RbTl₂In₃Br₆ in C2/m; r2SCAN+rVV10; formation energy per atom: -0.96 eV per atom
awaruite (FeNi₃); r2SCAN meta-GGA; V_zz(Fe): 0.00 ×10²¹ V/m²; V_zz(Ni): 0.91 ×10²¹ V/m²; η_Q(Ni): 0.00; Ni NQCC (absolute value): 3.55 MHz; highest Ni NQR frequency: 1.78 MHz